Within r²SCAN, Li$_{6}$HgAg (space group P4/mmm, no. 123) is found to have a mean density of states in a window of roughly ±0.4 eV centred on E$_{F}$ of 0.388 states/eV per atom.